Within r2SCAN, the H_i^0 defect in ordered PbS0.75Te0.25 (Cm, monoclinic) (32-atom cell, from the pure elements) (remark: doubtful: it includes the strain energy of another functional's geometry) is found to have a formation enthalpy of 1.1 eV.